Computed values

compound	space group	functional	volume [Å³/atom]
Ga2BN2P	Imm2	SCAN+rVV10	11.5
orthorhombic Sr₃AsSb	Pmmn	r²SCAN	35.7